Simulation summary

With optB86b-vdW on r2SCAN geometries, we obtain for Pt migration by the vacancy mechanism in Pd2Si (P-62m) (on Pd's site, paired with a vacancy of Pd) (remark: the same calculation in r2SCAN missed its lab check) an Ea for diffusion at constant cv of 1.00 eV.